Calculated properties

- non-crystalline InGaZnO₄, O atom (bonded to 1 In, 1 Ga and 1 Zn; 1.75 Å from the defect) at an O vacancy holding two H (charge 0; as one H on metal and a hydroxyl; the missing O was bonded to 3 In; nearest metals In at 2.0 Å, In at 2.1 Å, In at 2.3 Å, Zn at 3.0 Å and Zn at 3.2 Å): r2SCAN (remark: not checked against measurements; a learned potential made the glass; it may ionize in a larger cell; includes a lasting rearrangement of the glass; with the core hole its sign may differ) O 1s binding energy shift without final-state effects, relative to the O average in the defect-free film 0.16 eV, initial-state ΔBE(O 1s) vs. the same atom without the defect 0.64 eV
- silylated SiO₂ (α-cristobalite, (101) face) with 2.4 –OSi(CH₃)₃ and 2.4 residual OH per nm², In atom (bonded to 3 C, and to O of the surface) of intact adsorbed InMe3, coverage = 0.61/nm2: HSE06 ΔSCF on r2SCAN+rVV10 geometries (remark: not checked against measurements; one of several forms of this termination) In 3d5/2 core-level shift vs. In bonded to 3 C in gas-phase TMIn -1.82 eV